- orthorhombic hafnium oxide (HfO2) in No. 60, compare: structure: LDA calculated LDA band gap 4.69 eV; vs experiment: HfO2 (phase not stated): band gap = 5.8 eV (approximate value)
- orthorhombic beryllium oxide (BeO) in No. 62, compare: structure: LDA calculated LDA band gap 7.39 eV; vs experiment: BeO (P63mc): band gap = 10.6 eV